Computed values

When the production of NiPr₂⁻ plus SiH₂ by dissociative attachment of a free electron to vapor-phase SiH₂(NiPr₂) is calculated with r2SCAN-D4//ωB97X-D3(BJ) (remark: not checked against measurements), the thermochemical threshold energy at 0 K is 2.37 eV. We ran B2GP-PLYP-D3(BJ)//ωB97X-D3(BJ) on the reaction Si₂H₅Cl(g) + e⁻ → SiH₂Cl⁻(g) + SiH₃(g) (parent molecule: chlorodisilane) (remark: not checked against measurements) and found that its thermochemical threshold energy at 0 K is 1.47 eV. When dissociative ionization of gaseous AlCl(AsH₃) by electron impact to give AlCl + AsH₃⁺ + 2 e⁻ is calculated with ωB97M-V//ωB97X-D3(BJ) (remark: not checked against measurements), the thermochemical threshold energy at 0 K is 9.78 eV. When the electron-induced dipolar dissociation of gaseous OsO₄ into O⁻ and OsO₃⁺ is calculated with CCSD(T)//ωB97X-D3(BJ) (remark: not checked against measurements; some of this molecule's thresholds have a large triples correction), the thermochemical threshold energy at 0 K is 14.16 eV.